Simulation summary

## MoFePt2 in I4/mmm
r²SCAN results
principal component of the electric field gradient at the molybdenum site: -0.69 ×10²¹ V/m²
size of the Mo NMR quadrupolar coupling CQ: 0.369 MHz
frequency of the uppermost Mo NQR line: 0.111 MHz